Simulation summary

Formula  Symmetry  Method  Result
monoclinic Al6Au3CuPd6Ni2  Cm, #8  DFT-r2SCAN  density 10.24 g/cm³; energy above competing phases 35 meV/atom; cohesive energy 4.48 eV/atom; states at Fermi level 0.34 per eV per atom
trigonal Al7Ru2Ni6Si2  P-3m1, #164  DFT-r2SCAN  density 6.28 g/cm³; cohesive energy 5.03 eV/atom; states at Fermi level 0.413 per eV per atom
triclinic Mo2W5NiS14  P1, #1  r2SCAN+rVV10  density 6.97 g/cm³; energy above competing phases 23 meV/atom; cohesive energy 5.51 eV/atom
orthorhombic GaIn2Na  Pnma, #62  r2SCAN+rVV10  density 5.66 g/cm³; energy above competing phases 21 meV/atom; cohesive energy 2.53 eV/atom; states at Fermi level 0.33 per eV per atom
triclinic ReW7CuSr23O48  P-1, #2  r2SCANh  density 6.19 g/cm³; energy above competing phases 15 meV/atom
orthorhombic SnSc  Cmcm, #63  DFT-r2SCAN  density 5.72 g/cm³; energy above competing phases 35 meV/atom; cohesive energy 4.30 eV/atom; states at Fermi level 0.57 per eV per atom
triclinic Zr7Hf8BiO32  P1, #1  DFT-r2SCAN  density 8.16 g/cm³; energy above competing phases 18 meV/atom; cohesive energy 7.42 eV/atom
TiSb2O6(OH)2  C2/m  r2SCAN+rVV10  density 5.29 g/cm³; energy above competing phases 49 meV/atom; cohesive energy 4.70 eV/atom